Compound, Space group, Case, Theory, Remark, Result
SiSn, "P3m1, trigonal", biaxially strained by -0.5% in the (0001) plane, SevenNet-l3i5 (machine-learned potential), -, V/N 27.9 A^3/atom
CdAg4Sb2, "R-3m, rhombohedral", -, vdW-DF-C09, doubtful: it includes the strain energy of another functional's geometry, heat of formation 0.11 eV atom⁻¹
MgO, -, -, GGA-PBE, -, highest zone-center phonon frequency of the computed cell 542.3 cm-1
Ga3AlN2As2, "Cmm2, orthorhombic", biaxially strained by -0.5% in the (001) plane, GGA-PBEsol, -, cell length a 7.078 Å; cell length b 7.153 Å; lattice constant c 5.105 Å; mass density 5.320 g/cc; mean nearest-neighbour distance 2.097 Å; shortest center-to-vertex distance in the Ga coordination polyhedron 2.060 Å